orthorhombic MnAl₆, -1.6% uniaxial strain along [010] | DFT-PBEsol | cell volume per atom 14.9 Å³/atom
Sr₃Sc₂O₆ (space group I4/mmm, tetragonal) | DFT-PBEsol | cell volume per atom 14.8 Å³/atom
Ge (space group R-3m) | DFT-PBEsol | mean density of states in a window of roughly ±0.2 eV centred on EF 0.465 states/eV per atom | mean Fermi speed 14.21 10⁵ m/s
Sc₂In₃YSb₆ (space group P3m1, trigonal) | DFT (LDA) | cell volume per atom 26.4 Å³/atom